Calculated properties

Crystal & Symmetry & Method & Remark & ΔH$_{f}$ [eV per atom] \\
\hline
FGa$_{2}$P & R3m & PET-MAD-S 1.6 (machine-learned potential) & doubtful: it includes the strain energy of another functional's geometry & -1.1 \\
MoSi & Cmmm & r²SCAN & - & 0.0 \\